Simulation summary

- amorphous In-Ga-O with In:Ga = 1:5, O atom (bonded to 1 In and 1 Ga; to 1 In and 2 Ga without the defect; 2.45 Å from the defect) at an O vacancy with two H 4.2 and 7.2 Å away (charge +2; as one H on metal and a hydroxyl; the missing O was bonded to 3 Ga; the metals nearest to the vacant site are Ga at 1.9 Å, Ga at 2.2 Å, Ga at 2.3 Å, Ga at 3.0 Å and Ga at 3.0 Å): DFT (r2SCAN) (remark: such values missed their lab check; a learned potential made the glass) ¹⁷O quadrupole coupling constant (C_Q) 5.51 MHz, electric field gradient asymmetry parameter 0.34
- a-In–Ga–Zn–O with cation ratio In:Ga:Zn = 1:1:2, O atom (of a hydroxyl; neighbours Ga at 1.87 Å (which has 4 O), Zn at 1.94 Å (4 O); H at 1.002 Å; 1.0 Å from the defect) at interstitial H (charge -1; as a hydroxyl; nearest metals Ga at 2.3 Å, Zn at 2.4 Å, In at 3.0 Å, Ga at 3.1 Å and In at 3.1 Å): LAK on r²SCAN geometries (remark: such values missed their lab check; a learned potential made the glass; it may ionize in a larger cell; metals trap two of the electrons, and in HSE06 such forms are almost never as stable as charge +1) ¹⁷O quadrupole coupling constant (C_Q) 6.84 MHz, electric field gradient asymmetry parameter 0.45
- amorphous In-Ga-Zn oxide (In:Ga:Zn = 1:3:6), O atom (bonded to 1 In, 1 Ga and 1 Zn; 2.56 Å from the defect) at interstitial H (charge -1; as a hydroxyl; nearest metals Zn at 2.5 Å, Zn at 2.6 Å, In at 2.7 Å, In at 2.8 Å and In at 3.1 Å): LAK on r²SCAN geometries (remark: such values missed their lab check; a learned potential made the glass; metals trap two of the electrons, and in HSE06 such forms are almost never as stable as charge +1) ¹⁷O quadrupole coupling constant (C_Q) 5.91 MHz
- a-In–Ga–Zn–O with cation ratio In:Ga:Zn = 3:1:1, O atom (bonded to 3 In and 1 Zn at 1.93 to 2.22 Å), melt-quench model no. 5, without defects: HSE06 on r²SCAN geometries (remark: such values missed their lab check; a learned potential made the glass) ¹⁷O quadrupole coupling constant (C_Q) -2.21 MHz
- amorphous Ga-Zn oxide (Ga:Zn = 5:1), O atom (bonded to 3 Ga; 2.47 Å from the defect) at interstitial H (charge -1; as H on metal; nearest metals Ga at 1.6 Å, Ga at 2.1 Å, Ga at 2.5 Å, Ga at 3.0 Å and Ga at 3.7 Å): LAK on r²SCAN geometries (remark: such values missed their lab check; a learned potential made the glass; usually not the lowest form at this charge; includes a lasting rearrangement of the glass) ¹⁷O quadrupole coupling constant (C_Q) 5.46 MHz
- a-In–Ga–Zn–O with cation ratio In:Ga:Zn = 2:3:1, O atom (bonded to 1 In and 2 Ga; 2.85 Å from the defect) at interstitial H (charge +1; as a hydroxyl; nearest metals Ga at 2.4 Å, Ga at 2.5 Å, Ga at 2.9 Å, Ga at 2.9 Å and In at 3.4 Å): HSE06 on r²SCAN geometries (remark: such values missed their lab check; a learned potential made the glass) ¹⁷O quadrupole coupling constant (C_Q) 6.32 MHz
- a-In–Ga–Zn–O with cation ratio In:Ga:Zn = 1:4:1, O atom (bonded to 2 Ga and 1 Zn; 2.47 Å from the defect) at interstitial H (charge -1; as H on metal; nearest metals Ga at 1.7 Å, Ga at 1.8 Å, Ga at 2.7 Å, Ga at 2.9 Å and Zn at 3.2 Å): DFT (r2SCAN) (remark: such values missed their lab check; a learned potential made the glass; usually not the lowest form at this charge) ¹⁷O quadrupole coupling constant (C_Q) 5.70 MHz, electric field gradient asymmetry parameter 0.55
- amorphous Ga-Zn oxide (Ga:Zn = 2:1), O atom (bonded to 3 Ga; 3.00 Å from the defect) at an O vacancy (charge 0; the missing O was bonded to 2 Ga and 1 Zn; nearest metals Ga at 1.4 Å, Ga at 1.6 Å, Zn at 2.4 Å, Ga at 3.1 Å and Ga at 3.3 Å): LAK on r²SCAN geometries (remark: such values missed their lab check; a learned potential made the glass) ¹⁷O quadrupole coupling constant (C_Q) 5.98 MHz